La3FeAl3Si2 (space group #189) by GGA-PBEsol => lowest zone-centre optic mode frequency (negative when imaginary) 86.69 cm-1
Pt4Ni4Ga (space group #139) by GGA-PBEsol => lowest zone-centre optic mode frequency (negative when imaginary) 99.57 cm-1
HfTiNbN3 (space group #156) by SevenNet-0 (machine-learned potential) => lowest zone-centre optic mode frequency (negative when imaginary) 96.28 cm-1
Ti3MoNi2 (space group #123) by GGA-PBEsol => lowest zone-centre optic mode frequency (negative when imaginary) 86.78 cm-1
Mg2Pb2SnS5 (space group #160) by PET-OMat-S (machine-learned potential) => lowest zone-centre optic mode frequency (negative when imaginary) 34.52 cm-1
Hf6ZrTi2 (space group #191) by MACE-MPA-0 (machine-learned potential) => lowest zone-centre optic mode frequency (negative when imaginary) 58.48 cm-1
Mn2Rh3Ge (space group #164) by MACE-MPA-0 (machine-learned potential) => lowest zone-centre optic mode frequency (negative when imaginary) 109.7 cm-1
CaAgGe2 (space group Pnma) by MACE-MPA-0 (machine-learned potential) => lowest zone-centre optic mode frequency (negative when imaginary) 30.46 cm-1
TaWAu (space group #129) by PET-OMAD-S (machine-learned potential) => lowest zone-centre optic mode frequency (negative when imaginary) 82.70 cm-1
MgRhSb (space group F-43m) by PET-OMat-S (machine-learned potential) => lowest zone-centre optic mode frequency (negative when imaginary) 161.9 cm-1
SrGeN2 (space group #122) by PET-OMat-S (machine-learned potential) => lowest zone-centre optic mode frequency (negative when imaginary) 111.9 cm-1
Sc2RuBi (space group #123) by MACE-MPA-0 (machine-learned potential) => lowest zone-centre optic mode frequency (negative when imaginary) 42.09 cm-1
Fe4Co5 (space group #139) by EAM (force field) => lowest zone-centre optic mode frequency (negative when imaginary) 56.81 cm-1
MgIrZn (space group #107) by PET-OMAD-S (machine-learned potential) => lowest zone-centre optic mode frequency (negative when imaginary) 160.8 cm-1
Ca3Pt2In3 (space group #189) by PET-OMat-S (machine-learned potential) => lowest zone-centre optic mode frequency (negative when imaginary) 40.82 cm-1
Mn2Fe3Al4 (space group P-3m1) by PET-OMat-S (machine-learned potential) => lowest zone-centre optic mode frequency (negative when imaginary) 106.4 cm-1
Ca5Mg4Y (space group #123) by GGA-PBEsol => lowest zone-centre optic mode frequency (negative when imaginary) 49.87 cm-1
CsVSSe2 (space group #2) by PET-OMat-S (machine-learned potential) => lowest zone-centre optic mode frequency (negative when imaginary) 40.35 cm-1
ZnNbF6 (space group P312) by SevenNet-0 (machine-learned potential) => lowest zone-centre optic mode frequency (negative when imaginary) 86.35 cm-1
NaRuBi2O6 (space group #14) by SevenNet-l3i5 (machine-learned potential) (remark: not the ground state) => lowest zone-centre optic mode frequency (negative when imaginary) 49.82 cm-1
CaYIr (space group #216) by PET-MAD-S 1.6+D3(BJ) (machine-learned potential) => lowest zone-centre optic mode frequency (negative when imaginary) 134.5 cm-1
Mg3SeTe2 (space group Cc) by PET-MAD-S 1.6 (machine-learned potential) => lowest zone-centre optic mode frequency (negative when imaginary) 44.10 cm-1
La3Pd2CuIn3 (space group #189) by PET-OMAD-S (machine-learned potential) => lowest zone-centre optic mode frequency (negative when imaginary) 71.84 cm-1
MgCdSeTe (space group #160) by GGA-PBEsol => lowest zone-centre optic mode frequency (negative when imaginary) 38.32 cm-1